Compound, Space group, Theory, Result
SrMgFe4O8, P-31m, HSE06, mean atomic volume 12.3 Å³ per atom
Bi3Mn2V, R-3c, r2SCAN+rVV10, mean atomic volume 23.7 Å³ per atom
SnCs4Ge8, P1, HSE06, calculated minimum direct energy gap 2.13 eV; calculated energy gap including spin-orbit interaction 2.09 eV
Cu3GdO3, P2/c, r²SCAN, crystal density 6.75 g/cm³; decomposition energy ΔE_d (compound minus competing phases) 35 meV per atom; crystal binding energy relative to isolated atoms 5.09 eV per atom